{"compound": "Ga2Al2NP3", "space_group": "C2", "method": "PET-OMAD-S (machine-learned potential)", "remark": "without LO-TO splitting", "highest zone-center phonon [cm⁻¹]": 620}